Computed values

At the harmonic transition-state theory on RPBE//rev-vdW-DF2 level, the reaction Ni(iPr-dad)2* → Ni(CH3CH(CH3)NCHCHNC(CH3)CH3)(iPr-dad)* + H* on Al/Ni-terminated NiAl(110) precovered with 21.9 Ni per nm² (1.64 nm² cell, iPr-dad: 1,4-diisopropyl-1,4-diazabutadiene) (remark: may be too fast, as any rise to the separated fragments isn't counted) shows a log10 of the reaction probability per collision from the gas (300 °C) of -21.3. At the harmonic transition-state theory on r²SCAN+rVV10//rev-vdW-DF2 level, the surface dissociation step Co(CH2CHCH2)* + * → Co(CH2CHCH)* + H* on Co/Si-terminated CoSi2(110) (remark: the same calculation in rev-vdW-DF2 missed its lab check on barriers; the surface itself rearranges) shows a log10 of the forward rate constant in s⁻¹ (200 °C) of 6.9, a log10 of the forward rate constant in s⁻¹ (300 °C) of 8.0, a log10 of the forward rate constant in s⁻¹ (400 °C) of 8.7 and a log10 of the backward rate constant in s⁻¹ (300 °C, per site at unit coverages) of 7.4. According to rev-vdW-DF2, RhCl(CO)2 adsorbed on Rh(211) precovered with 5.6 Cl per nm² (1.07 nm² cell) (remark: this method missed its lab check on clean surfaces; the layer rearranges into a higher form than its reference, and a lower one may exist) has an adsorption energy (negative if bound) of -3.15 eV. At the rev-vdW-DF2 level, the band of the bend of CH bonded to two C and Hf (the 5th highest in wavenumber of 6 such; 4 modes per cell) at the reacting site after the step O-H* + HfCp2Me2 → O-Hf(C5H5)2Me* + CH4 on α-cristobalite SiO2(101) with 4.9 single silanols per nm² (1.6 nm² cell) (remark: such values missed their lab check in r2SCAN+rVV10; the product may have lower forms) shows a harmonic wavenumber (intensity-weighted mean) of 899 cm-1. At the ωB97M-V/SMD//B3LYP-D4 level, the GeF3-SnH3 + H2O2 reaction in water (Ge–Sn bond oxidation, cluster model of GeSn) (stepwise oxidative pathway, 1 M etchant, 3 added explicit waters) (remark: this method missed its lab check) shows a Gibbs energy of the fourth transition state relative to the separated reactants (Ge-O forms and O-O breaks, 25 °C) of 95.6 kJ/mol. According to rev-vdW-DF2//r²SCAN+rVV10, the ligand transfer F* + In(CH3)3 → CH3* + InF(CH3)2, which hands CH3 to a top Zr atom (originally bonded to 5 F and 3 O) on ZrO2(-111) (monoclinic, fluorinated surface, 18.0 F/nm²) (lateral cell area of 1.33 nm²) (remark: not checked against measurements; the starting site has a lower form; the surface is metastable, as it has a lower form) has an adsorption energy before reaction (negative if bound) of -0.44 eV, a reaction energy (from the separated reactants to the separated products) of 0.97 eV, a reaction energy (from the separated reactants to the adsorbed products, before desorption) of -0.21 eV and a desorption energy of the gaseous product of 1.17 eV. According to HSE, the B_Si–N_O complex in zircon-type HfSiO4 (charge -1, spin 1/2, about Cs symmetry, nucleus: Hf with 7 O at 2.11 to 2.36 Å and 1 N at 2.24 Å, 2.24 Å from the atom with the most spin) has a net spin on the atom (in its Voronoi cell) of -0.007 electrons, a net s spin on the atom (in its PAW sphere) of -0.001 electrons, a net p spin on the atom (in its PAW sphere) of -0.001 electrons and a net d spin on the atom (in its PAW sphere) of -0.009 electrons. According to HSE, the Ta_i defect in β-Si3N4 (M_tot = 0 μ_B at q = -1, M_tot = 1 μ_B at q = -2, metastable state at q = -1) (remark: one charge is never the lowest (negative U); a lower electronic state was found; the same atoms are lower as another defect; such values missed their lab check) has a relaxation energy (charge -1, from the geometry of charge -2) of 0.56 eV, a Huang Rhys factor (charge -1, from the geometry of charge -2) of 9.4, an effective phonon energy (charge -1, along the -1/-2 configuration coordinate) of 45 meV, a relaxation energy (charge -2, from the geometry of charge -1) of 0.55 eV, a Huang Rhys factor (charge -2, from the geometry of charge -1) of 9.0 and an effective phonon energy (charge -2, along the -1/-2 configuration coordinate) of 47 meV. At the LAK on r²SCAN geometries level, an O atom (neighbours Zn at 1.92 Å (which has 4 O), Zn at 1.96 Å (4 O), Zn at 2.08 Å (3 O), In at 2.16 Å (6 O); 2.92 Å from the defect) at an O vacancy holding one H (charge -1; as H on metal; the missing O was bonded to 1 In, 1 Ga and 2 Zn; nearest metals Ga at 1.5 Å, Zn at 1.9 Å, In at 2.0 Å, Zn at 2.7 Å and Zn at 2.8 Å) in amorphous 5:1:6 indium-gallium-zinc oxide (remark: such values missed their lab check; a learned potential made the glass; it may ionize in a larger cell; metals trap two of the electrons, and in HSE06 such forms are almost never as stable as charge +1) shows a quadrupole coupling C_Q of ¹⁷O of -1.87 MHz and a field-gradient asymmetry η of 0.74. According to HSE, the Al_Hf–Nb_Hf complex in baddeleyite-type HfO2 (most stable geometry for each charge state) (remark: not checked against measurements) has a relaxation volume (charge 0) of -8.4 Å³, a slope of the formation energy with tensile biaxial strain in the (001) plane (charge 0) of 253 meV/% and a slope of the formation energy with tensile strain under uniaxial stress along [100] (charge 0) of 63 meV/%. According to r²SCAN, a Zn atom (neighbours O at 1.91, 1.93, 2.01 and 2.01 Å; nearest metal Zn at 2.77 Å; 2.27 Å from the defect) at interstitial H (charge +1; as a hydroxyl; nearest metals Zn at 2.3 Å, Zn at 2.5 Å, Zn at 2.5 Å, Zn at 2.6 Å and Zn at 2.7 Å) in amorphous GaZnO_x (Ga/Zn = 1/5) (remark: not checked against measurements; a learned potential made the glass; without the cell's charged background, about 0.2 eV higher per unit of positive charge; with the core hole its sign may differ) has an initial-state Zn 1s binding-energy shift (relative to its element's mean in the defect-free film) of -0.12 eV and an initial-state Zn 1s binding-energy shift (relative to the same atom without the defect) of 0.49 eV. At the PBEsol ΔSCF on r²SCAN+rVV10 geometries level, a W atom (in F5W; bonded to 5 F, and to O of the surface) of the adsorbed product of the step O-H* + WF6 → O-WF5* + HF on Si0.5Ge0.5(100), with OH on each dimer's Si and H on its Ge, on alternate sides of the row (coverage 0.82 per nm²) (remark: not checked against measurements; one random arrangement of the alloy; the product may have lower forms; less sure, as electrons probably drifted into a level that the hole pulls down; less sure for a transition metal in a compound) shows a core-level W 4f7/2 binding-energy shift (relative to W bonded to 6 F in gaseous WF6) of -5.54 eV.